{"formula": "W2SSe3", "case": "freestanding sheet, uniaxial strain of +1.6% in the sheet plane, transverse to the shortest primitive vector, no Poisson relaxation", "xc": "r2SCAN", "remark": "doubtful", "ionization energy [eV]": 5.64}
{"formula": "orthorhombic Ga5BAs6", "sg": "Pmm2", "xc": "PBEsol", "formation energy [eV per atom]": -0.20}
{"formula": "rhombohedral NaCsClI", "sg": "R3m", "xc": "LDA", "formation energy [eV per atom]": -1.82}
{"formula": "orthorhombic SnHf3O8", "sg": "Immm", "xc": "HSE06", "calculated smallest direct gap [eV]": 4.401}
{"formula": "rhombohedral Ni2CoSc", "sg": "R-3m", "xc": "PBE", "magnetic moment [μB per atom]": 0.40}
{"formula": "LiNd2AgP4", "sg": "P-4m2", "xc": "PBE", "remark": "doubtful", "density of states within about 0.2 eV of the Fermi level [states/eV per atom]": 0.637, "spin polarisation near the Fermi level [%]": 67.52}
{"formula": "hexagonal ReSTe", "sg": "P63mc", "xc": "SCAN", "density of states within about 0.2 eV of the Fermi level [states/eV per atom]": 0.732}
{"formula": "monoclinic Pb5Ge3O8", "sg": "Cm", "xc": "rev-vdW-DF2", "remark": "doubtful", "hole mass (harmonic mean over directions) [m_e]": 4.236}
{"formula": "gray tin (elemental tin)", "case": "+0.75% (001) biaxial strain", "xc": "PBEsol+SOC", "calculated band gap [eV]": 0.00, "measured": "unstrained Sn (α, Fd-3m): band gap 0.0 eV (300 K)"}
{"formula": "hexagonal Zn3LiB", "sg": "P6/mmm", "xc": "PBEsol", "remark": "doubtful: it includes the strain energy of another functional's geometry", "formation energy [eV per atom]": 0.23}
{"formula": "orthorhombic TiHfSi2", "sg": "Pmc21", "case": "+2% (001) biaxial strain", "xc": "PET-OMAD-S (machine-learned potential)", "volume [Å³ per atom]": 16.1}
{"formula": "triclinic ZrHf3O8", "sg": "P1", "case": "fixed ZrTi3O8 cell", "xc": "PBE", "mean distance to the nearest neighbour [Å]": 2.015, "mean distance from the Hf site to its first shell of neighbours [Å]": 2.078}